Calculated properties

## polar orthorhombic hafnium dioxide (#29), Si at the Hf position paired with Si at the Hf position, charge -1, spin 1/2, about C1 symmetry, nucleus: O with 3 Hf at 2.07 to 2.12 Å, 2.85 Å from the atom with the most spin
PBEsol on HSE06 geometries results
remark: this charge is never the stable one; the electron may be partly the host's own
isotropic ¹⁷O hyperfine coupling a: -43.5 MHz
axial ¹⁷O hyperfine coupling b (A∥ = a + 2b): -6.70 MHz
quadrupole coupling eQVzz/h of ¹⁷O: 1.50 MHz
net spin on the atom (in its Voronoi cell): 0.071 electrons

## cubic indium sesquioxide, Al at the In position paired with Mo at the In position, charge +1, spin 1, on the In site with 6 O at a mean 2.18 Å and the In site with 6 O at a mean 2.19 Å, about C1 symmetry, nucleus: O with 1 Mo at 2.01 Å, 1 Al at 2.15 Å and 2 In at 2.25 to 2.28 Å, 2.01 Å from the atom with the most spin
HSE06 results
isotropic ¹⁷O hyperfine coupling a: 1.24 MHz
axial ¹⁷O hyperfine coupling b (A∥ = a + 2b): -3.24 MHz
net spin on the atom (in its Voronoi cell): 0.039 electrons
net p spin on the atom (in its PAW sphere): 0.003 electrons